Calculated properties

crystal; system; functional; remark; ¹⁷O C_Q [MHz]
a-InGaZnO4 at a low density of 5.24 g/cm³; "O atom (bonded to 1 In, 1 Ga and 1 Zn; 2.63 Å from the defect) at interstitial H (charge +1; as a hydroxyl; nearest metals Ga at 2.4 Å, Zn at 2.5 Å, In at 2.9 Å, Zn at 2.9 Å and Zn at 3.0 Å)"; HSE06 on r2SCAN geometries; "such values missed their lab check; a learned potential made the glass; includes a lasting rearrangement of the glass; the sign means little, as η is near 1"; -5.41